{"compound": "(110) chalcopyrite-type ZnSnSb2 surface", "system": "4.4 Å film", "method": "optB88-vdW", "VBM depth below vacuum [eV]": 4.8}
{"compound": "AlCl3", "space_group": "#12", "system": "2D sheet, 4 layers", "method": "r2SCAN+rVV10", "theoretical smallest direct gap [eV]": 6.006}
{"compound": "SnHfO3", "space_group": "#148", "system": "2D sheet, 1 layer", "method": "BLYP", "remark": "doubtful: the result may have an error that comes from the set-up or the analysis", "E_vac − E_CBM [eV]": 2.3}
{"compound": "PbGeSe2", "space_group": "#31", "method": "HSE", "theoretical bandgap [eV]": 0.9}
{"compound": "PbSO3", "system": "2D sheet", "method": "MACE-MPA-0 (machine-learned potential)", "heat of formation [eV/atom]": -1.4}
{"compound": "WMoS2Se2", "space_group": "#156", "system": "substitutional Fe on the W site (FeW), 1 in 4", "method": "PET-OMat-S+D3(BJ) (machine-learned potential)", "substitutional energy [eV]": 1.9}
{"compound": "Zr3TiN2", "space_group": "#38", "system": "neutral N vacancy (VN) (next to 2 Ti and 4 Zr), 24-atom cell, from the pure elements", "method": "GGA-PBE", "formation energy E_f [eV]": 4.0}
{"compound": "MgCdZn2O4", "space_group": "Pmm2", "system": "In substituting for Cd, under -3% of biaxial strain in the (100) plane ({100} on the underlying tetragonal axes), 1 in 4", "method": "AM05", "substitutional energy [eV]": -0.4}
{"compound": "(101) tetragonal BaNi2As2 surface", "space_group": "#139", "system": "3.8 Å film", "method": "GGA-PBE", "DOS within ~0.2 eV of E_F [states/eV per atom]": 0.426}
{"compound": "Sn2GeSi", "space_group": "#156", "system": "substitutional As on the Sn site (AsSn) (site 3 of 4), 1 in 16", "method": "GGA-PBEsol", "DOS within ~0.4 eV of E_F [states/eV per atom]": 0.174}
{"compound": "MgHgB4C4", "space_group": "#10", "system": "neutral C vacancy (VC) (site 1 of 2), 40-atom cell, from the pure elements", "method": "GGA-PBE", "remark": "doubtful", "formation energy E_f [eV]": -0.2}
{"compound": "tetragonal rutile SnO2", "system": "neutral O vacancy (VO), 24-atom cell, O-rich", "method": "r²SCAN", "formation energy E_f [eV]": 4.6}
{"compound": "(010) ZrHfSi2 surface", "space_group": "#11", "system": "5.6 Å film", "method": "r²SCAN", "work function [eV]": 3.8}
{"compound": "SnGe4", "space_group": "#44", "method": "MACE-MPA-0 (machine-learned potential)", "heat of formation [eV/atom]": 0.0}
{"compound": "SnGe3", "space_group": "R3m", "system": "(11-20) surface, 8.5 Å film, hydrogen-capped", "method": "r²SCAN", "E_vac − E_CBM [eV]": 3.7}
{"compound": "VNbS4", "space_group": "Pm", "system": "sheet, 1 layer", "method": "LDA", "net spin moment [Bohr magnetons per atom]": 0.1}